{"formula": "HgPuI2", "sg": "R3m", "xc": "r²SCAN+rVV10", "site-resolved magnetic moment (Pu) [μ_B]": 5.38}
{"formula": "TiVMoGa", "sg": "F-43m", "xc": "r2SCAN", "site-resolved magnetic moment (Ti) [μ_B]": -0.54, "site-resolved magnetic moment (V) [μ_B]": 1.17, "site-resolved magnetic moment (Mo) [μ_B]": -0.31}
{"formula": "AgPtCl2F4", "sg": "C2/m", "xc": "r2SCAN", "site-resolved magnetic moment (Ag) [μ_B]": 0.34, "site-resolved magnetic moment (Pt) [μ_B]": 0.10, "site-resolved magnetic moment (Cl) [μ_B]": 0.14}
{"formula": "Li4CoFe3(PO4)4", "sg": "Pm", "xc": "r²SCAN+U", "site-resolved magnetic moment (Co) [μ_B]": -2.63}
{"formula": "KAgRu2O8", "sg": "C2/m", "xc": "r2SCAN", "site-resolved magnetic moment (Ag) [μ_B]": -0.06, "site-resolved magnetic moment (Ru) [μ_B]": 0.42}
{"formula": "Na2CdMoF8", "sg": "C2/m", "xc": "r²SCAN+U", "site-resolved magnetic moment (Mo) [μ_B]": 1.10}
{"formula": "Y6RuO12", "sg": "R-3", "xc": "r2SCAN", "site-resolved magnetic moment (Ru) [μ_B]": 1.10}
{"formula": "AgGeSeS2", "sg": "C2/m", "xc": "r²SCAN+rVV10", "site-resolved magnetic moment (Ag) [μ_B]": 0.12, "site-resolved magnetic moment (Se) [μ_B]": 0.09}
{"formula": "CoRhGe", "sg": "P4/nmm", "xc": "r2SCAN", "site-resolved magnetic moment (Co) [μ_B]": 1.68, "site-resolved magnetic moment (Ge) [μ_B]": -0.03}
{"formula": "BaCrSe2F", "sg": "P21/m", "xc": "r2SCAN", "site-resolved magnetic moment (Cr) [μ_B]": 2.56}
{"formula": "La2VAgN", "sg": "P4/mmm", "xc": "r2SCAN", "site-resolved magnetic moment (La) [μ_B]": 0.04, "site-resolved magnetic moment (V) [μ_B]": 1.51, "site-resolved magnetic moment (Ag) [μ_B]": -0.03, "site-resolved magnetic moment (N) [μ_B]": -0.15}
{"formula": "Mg14CoCrO16", "sg": "P4/mmm", "xc": "r²SCAN+U", "site-resolved magnetic moment (Co) [μ_B]": 2.20, "site-resolved magnetic moment (Cr) [μ_B]": 2.84}